Compound	Symmetry	Theory	Volume [Å³ per atom]
AuSi₆F₅	#63	PET-MAD-S 1.6+D3(BJ) (machine-learned potential)	21